{"formula": "InAl2BP4", "sg": "P3m1", "case": "under uniaxial strain of +1.5% in the [0001] direction, other dimensions fixed", "xc": "DFT (r2SCAN)", "mean NN distance [Å]": 2.267, "shortest Al nearest-neighbour distance [Å]": 2.344, "maximum distance from Al to its first-shell neighbors [Å]": 2.408}
{"formula": "bcc tantalum metal", "case": "under +2.25% shear between [110] and [001]", "xc": "DFT-PBE", "mean NN distance [Å]": 2.844, "shortest Ta nearest-neighbour distance [Å]": 2.844, "maximum distance from Ta to its first-shell neighbors [Å]": 2.905}
{"formula": "Sn3PbS2Se2", "case": "atomically thin sheet, biaxial in-plane strain ε = +4.5%", "xc": "DFT-PBEsol", "mean NN distance [Å]": 2.634, "vertical height h between the lowest and highest atoms [Å]": 2.760, "shortest Pb nearest-neighbour distance [Å]": 2.634, "maximum distance from Pb to its first-shell neighbors [Å]": 3.247}
{"formula": "Ti3V2Si3", "sg": "P6_3/mcm", "case": "(10-10) plane strained biaxially by -3%, remaining dimensions unchanged", "xc": "DFT-PBEsol", "mean NN distance [Å]": 2.462, "shortest V nearest-neighbour distance [Å]": 2.372, "maximum distance from V to its first-shell neighbors [Å]": 2.496}
{"formula": "GeSi2N4", "sg": "Pm", "case": "(001) plane strained biaxially by +3%, remaining dimensions unchanged", "xc": "DFT-PBE", "mean NN distance [Å]": 1.785, "shortest Si nearest-neighbour distance [Å]": 1.754, "maximum distance from Si to its first-shell neighbors [Å]": 1.819}
{"formula": "LiMg", "sg": "P4/mmm", "case": "lattice fixed to that of LiBi", "xc": "DFT-PBE", "mean NN distance [Å]": 3.199, "⟨d_NN⟩ (Mg site, 12-fold coordination) [Å]": 3.250}
{"formula": "MgZnSe2", "sg": "P3m1", "case": "+2.25% uniaxial strain along [11-20], other dimensions held", "xc": "DFT-PBE", "mean NN distance [Å]": 2.525, "shortest Zn nearest-neighbour distance [Å]": 2.497, "maximum distance from Zn to its first-shell neighbors [Å]": 2.553}
{"formula": "pyrophanite (manganese(II) titanate)", "sg": "R-3", "case": "(0001) plane strained biaxially by -4.5%, remaining dimensions unchanged", "xc": "DFT (r2SCAN)", "mean NN distance [Å]": 1.882, "shortest O nearest-neighbour distance [Å]": 1.850, "maximum distance from O to its first-shell neighbors [Å]": 2.152}
{"formula": "Zr3CN2", "sg": "C2/m", "case": "on the lattice of Ti3CN2", "xc": "DFT (r2SCAN)", "mean NN distance [Å]": 2.126, "⟨d_NN⟩ (Zr site, 6-fold coordination) [Å]": 2.131}
{"formula": "Co3NiSi8", "sg": "Cmmm", "case": "-4.5% biaxial strain in the (001) plane, other dimensions held", "xc": "DFT-PBEsol", "mean NN distance [Å]": 2.212, "shortest Co nearest-neighbour distance [Å]": 2.207, "maximum distance from Co to its first-shell neighbors [Å]": 2.250}
{"formula": "Al12Sb3PAs8", "sg": "Cm", "case": "(001) plane strained biaxially by +1.5%, remaining dimensions unchanged", "xc": "DFT-PBE", "mean NN distance [Å]": 2.512, "shortest P nearest-neighbour distance [Å]": 2.425, "maximum distance from P to its first-shell neighbors [Å]": 2.478}
{"formula": "InGaSbAs3", "sg": "P3m1", "case": "lattice fixed to that of InGaAlAs3", "xc": "DFT-PBE", "mean NN distance [Å]": 2.508, "⟨d_NN⟩ (Sb site, 4-fold coordination) [Å]": 2.682}
{"formula": "GeSi5", "sg": "Imm2", "case": "under +1.2% shear between [100] and [001]", "xc": "DFT (r2SCAN)", "mean NN distance [Å]": 2.358, "shortest Ge nearest-neighbour distance [Å]": 2.385, "maximum distance from Ge to its first-shell neighbors [Å]": 2.403}
{"formula": "BaSrNbZrO6", "sg": "Pmmm", "case": "lattice fixed to that of BaSrNbTiO6", "xc": "DFT (r2SCAN)", "mean NN distance [Å]": 2.153, "⟨d_NN⟩ (Zr site, 6-fold coordination) [Å]": 2.033}
{"formula": "Fe4Co3Pt", "sg": "P4/mmm", "case": "(100) plane strained biaxially by +2%, remaining dimensions unchanged", "xc": "DFT-PBE", "mean NN distance [Å]": 2.502, "shortest Pt nearest-neighbour distance [Å]": 2.633, "maximum distance from Pt to its first-shell neighbors [Å]": 2.968}
{"formula": "CoCrS2Br2", "case": "atomically thin sheet, biaxial in-plane strain ε = -0.8%", "xc": "DFT-PBEsol", "mean NN distance [Å]": 2.315, "vertical height h between the lowest and highest atoms [Å]": 5.533, "shortest Co nearest-neighbour distance [Å]": 2.213, "maximum distance from Co to its first-shell neighbors [Å]": 2.378}